DFT results

Q: What does DFT (r2SCAN) give for a Ga atom (bonded to 4 O; 3.15 Å from the defect) at interstitial H (charge -1; as a hydroxyl; nearest metals Zn at 2.4 Å, Zn at 2.5 Å, In at 2.7 Å, In at 2.8 Å and Ga at 3.2 Å) in amorphous InGaZnO4 (cooled at 270 K/ps) (remark: not checked against measurements; a learned potential made the glass; metals trap two of the electrons, and in HSE06 such forms are almost never as stable as charge +1; without the cell's charged background, about 0.2 eV higher per unit of positive charge; with the core hole its sign may differ)?
A: The initial-state Ga 1s core-level binding energy shift relative to the Ga average in the defect-free film is -0.37 eV and the initial-state Ga 1s core-level binding energy shift relative to the same atom in the defect-free structure is -0.09 eV.